## yttrium palladium selenide (Y7Pd2Se2) in Imm2, neutral vacancy on the palladium sublattice (V_Pd), 33-site supercell
rev-vdW-DF2 results
density of states within about 0.4 eV of the Fermi level: 0.975 states/eV per atom